Calculated properties

* TaRh (Pmma), (001) surface, 4.8 Å film: r2SCAN meta-GGA work function 4.76 eV
* Au2Ag3Cu2 (#65), (100) slab, d_slab = 10.2 Å: HSE03 work function 4.33 eV
* BaRh2Zn (#160), (11-20) slab, d_slab = 8.7 Å: HISS+SOC work function 2.97 eV
* Sc2PBi (#166), (11-20) slab, d_slab = 7.6 Å: HSE06 hybrid DFT (remark: doubtful: this k-mesh is coarse for a metal) work function 4.06 eV
* Y3PdAl3Si2 (#189), (10-10) slab, d_slab = 17.8 Å: DFT-LDA work function 3.10 eV
* Ta5WRu4 (#123), (101) slab, d_slab = 9.4 Å: DFT (PBEsol) work function 4.43 eV
* Au2Cu, (001)-oriented slab, about 11 Å thick, with silver in place of the outermost gold: DFT-LDA work function 4.80 eV
* Ca2LaCu (P4mm), (110) surface, 7.6 Å film: r2SCAN meta-GGA work function 2.84 eV
* AgInBi (#71), (100) slab, d_slab = 6.2 Å: HSE06 hybrid DFT work function 3.76 eV
* Zr2SSeTe2 (Pm), sheet, 1 layer: N12 (remark: doubtful) work function 4.52 eV
* V3Co7 (#12), (100) slab, d_slab = 12.4 Å: r2SCAN+rVV10 (remark: doubtful) work function 4.04 eV
* Sc2CuGa2 (#127), (100) slab, d_slab = 6.4 Å: DFT-LDA work function 3.25 eV